Computed values

NH3-aided reaction of Si(OH)3-N(SiH3)2 (SiN cluster model) with liquid water to break the Si-N bond, 3 further explicit waters, etchant at 1 mol/L, associative path by r2SCAN-D4/SMD//B3LYP-D4 (remark: this method missed its lab check; ωB97M-V's Si-N barriers are far below those from measured etch rates) => largest free energy barrier at 25 °C measured from the reactants or any preceding minimum 61.0 kJ mol⁻¹, log10 of the Eyring rate constant per bond (s⁻¹) at 25 °C and 1 M etchant 2.1
the aqueous cleavage of the Si-N bond of SiCl(OH)2-NHSiH3 (a cluster model of nitride with leftover Cl) by HF with H3O⁺, 3 further explicit waters, etchant at 1 mol/L, its parts already together, associative path by PBE0-D3(BJ)/SMD//B3LYP-D4 (remark: this method missed its lab check; ωB97M-V's Si-N barriers are far below those from measured etch rates) => largest free energy barrier at 25 °C measured from the reactants or any preceding minimum 50.1 kJ mol⁻¹, per-bond log10 TST rate (rate in s⁻¹) for 1 M preassociated etchant at T = 25 °C 4.0
Ge-Ge scission by HF2⁻(aq) (Ge model cluster: GeHF2-GeH3), 3 further explicit waters, etchant at 1 mol/L, an alternative to the lowest path found, associative path by ωB97M-V/C-PCM//B3LYP-D4 (remark: this method missed its lab check; rough, as a constrained structure stands in for a saddle; ωB97M-V's barriers for Ge and SiGe are far above those from measured etch rates) => largest free energy barrier at 25 °C measured from the reactants or any preceding minimum 139.0 kJ mol⁻¹
aqueous-phase scission of the silicon–germanium bond in Si(GeH3)(OH)2-GeH3 (a molecular model for SiGe) by the HF2⁻ ion, no further explicit waters, etchant at 1 mol/L, associative path by PBE0-D3(BJ)/SMD//B3LYP-D4 (remark: this method missed its lab check; with so few waters the separated reactants lie too high, so the etchant seems too reactive; ωB97M-V's barriers for Ge and SiGe are far above those from measured etch rates) => largest free energy barrier at 25 °C measured from the reactants or any preceding minimum 45.1 kJ mol⁻¹, log10 of the Eyring rate constant per bond (s⁻¹) at 25 °C and 1 M etchant 4.9